Ga6Al7SbAs14 (R3), no spin / r2SCANh / formation energy per atom: -0.47 eV per atom
CoMoN2 (P63/mmc, #194) / r²SCAN / formation energy per atom: -0.25 eV per atom
MoTc2Al (Fm-3m, #225) / r²SCAN / formation energy per atom: -0.30 eV per atom
YHf2 (P6/mmm, #191) / r²SCAN / formation energy per atom: 0.20 eV per atom
Ba2LaIn4B4N4 (P-6m2, #187) / r²SCAN / formation energy per atom: -0.97 eV per atom
Y2ThO4ClF (P-3m1, #164) / r²SCAN / formation energy per atom: -3.89 eV per atom
Ti3C2N (P4/nmm, #129) / r²SCAN / formation energy per atom: -1.32 eV per atom
La4As2Se3 (Immm, #71) / r²SCAN / formation energy per atom: -2.06 eV per atom